crystal, symmetry, method, remark, result
Ti₈Ta₅N₁₅, #2, r2SCAN, -, "plasma frequency anisotropy ω_p,mid/ω_p,max along the principal axes 0.79; solar absorptance of a flat surface 38 %; visible light transmittance of a film 10 nm thick 52 %; −ε_1/ε_2 at 633 nm 1.16; spectral reflectance at 633 nm 70 %; reflectance difference between polarizations at 633 nm 3 points"
ordered W₀.₅Mo₀.₅, #227, r2SCAN, -, "plasma frequency anisotropy ω_p,mid/ω_p,max along the principal axes 1; solar absorptance of a flat surface 36 %; visible light transmittance of a film 200 nm thick 0.00 %; −ε_1/ε_2 at 555 nm 0.00; spectral reflectance at 555 nm 55 %; reflectance difference between polarizations at 555 nm 0 points"
Sc₁₂Hf₄N₁₅, #229, r2SCAN, -, "plasma frequency anisotropy ω_p,mid/ω_p,max along the principal axes 1; solar absorptance of a flat surface 49 %; visible light transmittance of a film 200 nm thick 2 %; −ε_1/ε_2 at 555 nm 0.00; spectral reflectance at 555 nm 14 %; reflectance difference between polarizations at 555 nm 0 points"
FeCoBe₂, #139, r2SCAN, -, "plasma frequency anisotropy ω_p,mid/ω_p,max along the principal axes 1; solar absorptance of a flat surface 39 %; visible light transmittance of a film 10 nm thick 22 %; −ε_1/ε_2 at 555 nm 0.21; spectral reflectance at 555 nm 56 %; reflectance difference between polarizations at 555 nm 9 points"
hexagonal Sb2Te, P-3m1, r2SCAN+D4, "only rough, in a semimetal", "plasma frequency anisotropy ω_p,mid/ω_p,max along the principal axes 1"
Zr3GeO, Cmcm, r2SCAN, -, "plasma frequency anisotropy ω_p,mid/ω_p,max along the principal axes 0.89; solar absorptance of a flat surface 45 %; visible light transmittance of a film 10 nm thick 24 %; −ε_1/ε_2 at 633 nm 0.00; spectral reflectance at 633 nm 50 %; reflectance difference between polarizations at 633 nm 7 points"
RuO₂, #60, r2SCAN+rVV10, "only rough, in a semimetal", "plasma frequency anisotropy ω_p,mid/ω_p,max along the principal axes 0.52"
PtAuTe₄, #164, r2SCAN+rVV10, -, "plasma frequency anisotropy ω_p,mid/ω_p,max along the principal axes 1; solar absorptance of a flat surface 24 %; visible light transmittance of a film 10 nm thick 24 %; −ε_1/ε_2 at 633 nm 1.38; spectral reflectance at 633 nm 81 %; reflectance difference between polarizations at 633 nm 3 points"